Crystal & Symmetry & System & Method & Electronic DOS in a window of about ±0.2 eV centered on the Fermi energy [states/eV per atom] \\
\hline
Ti2IrGe2 & P4/mnc & (100) surface, 6.4 Å film & HSE06 & 0.330 \\